Simulation summary

With r2SCAN+SOC, we obtain for a neutral Sn-on-Ca antisite (Sn_Ca) (site 1 of 4) in Ca7GeN2Sn2 in Cmmm (pure-element reservoirs, 24-atom supercell) (remark: doubtful: it includes the strain energy of another functional's geometry) an E_form of 1.8 eV. With r2SCAN, we obtain for Pt replacing Fe (Pt_Fe) in FeNi5 in Amm2 (sublattice concentration 1/6) a cell length a of 4.059 Å, a lattice parameter b of 2.483 Å, a unit cell dimension c of 12.92 Å, a mean distance between the dopant and its 12 nearest neighbours of 2.530 Å and a volumetric strain based on volume per atom of 1.297 %. Calculations on Hf5PtZn4 in P4/mmm with r2SCAN yield a formation enthalpy of -0.4 eV atom⁻¹. With MVS, we obtain for ordered CaIn0.5Ga0.5N in P4mm an average DOS within approximately ±0.4 eV of the Fermi level of 0.095 states/eV per atom. With r2SCAN, we obtain for the (100) surface of BaMg2Si2 in I4/mmm (6.9 Å film) a mean nearest-neighbour distance of 2.725 Å, a film thickness measured between the outermost atomic centers of 4.794 Å and a shortest nearest-neighbor distance of 2.382 Å. With HSE06, we obtain for Ni replacing Zn (Ni_Zn) in Al2MgZn2 in I4/mmm (sublattice concentration 1/10) a substitution energy of -0.9 eV. When Nb4O15Sr5 (phase not stated) is measured, the density is 5.49 g/cm³ (from XRD lattice parameters). Calculations on Nb4O15Sr5 in P-3m1 with HSE06 yield a cell length a of 5.655 Å, a unit cell dimension c of 11.50 Å, a calculated density of 5.473 g/cm3, a mean nearest-neighbour distance of 2.047 Å and a Nb–neighbour distance averaged over the 3 closest atoms of 1.879 Å. Calculations on a neutral Se self-interstitial (Se_i) in ordered W0.75Mo0.25S1.75Se0.25 in Pm (pure-element reservoirs, 24-atom supercell) with HSE06 (remark: doubtful: it includes the strain energy of another functional's geometry) yield an E_form of 3.0 eV. With SevenNet-l3i5 (machine-learned potential), we obtain for a neutral O vacancy (site 3 of 5) in BaUSi2O8 in Cmcm (24-atom cell, from the pure elements) an E_form of 3.6 eV. Calculations on Bi replacing S (Bi_S) in orthorhombic AgCNS (sublattice concentration 1/8) with r2SCAN yield a substitution energy of 2.1 eV. With HSE06, we obtain for Se replacing Br (Se_Br) in AuBr4Cl2CuRb2 in I4/mmm (sublattice concentration 1/12) a calculated ε(lowest unoccupied) − ε(highest occupied) of 1.009 eV, a total spin magnetic moment of the cell of 1 μB and a highest spin moment of any atom of 0.541 μB. Calculations on a neutral V-on-Ta antisite (site 2 of 2) in Ta3VN4 in P-6m2 (32-atom cell, from the pure elements) with r2SCAN yield an E_form of 0.1 eV. Calculations on a neutral Ta vacancy (V_Ta) in C5Ta2W3 in Amm2 (30-atom simulation cell) with LDA yield an average DOS within approximately ±0.4 eV of the Fermi level of 0.439 states/eV per atom. With HSE06, we obtain for Ta3Mo2Rh in Cmmm a calculated band gap E_g of 0.0 eV. Calculations on a neutral Cd-on-Te antisite (Cd_Te) (next to 4 Cd and 2 Mg) in ordered Mg0.5Cd0.5Te in C2/m (pure-element reservoirs, 48-atom supercell) with HSE06 (remark: doubtful: it includes the strain energy of another functional's geometry) yield an E_form of 1.4 eV. Calculations on BaBiCdF(100) surface in P4/nmm (6.9 Å slab) with HISS+SOC yield a VBM depth below vacuum of 3.1 eV.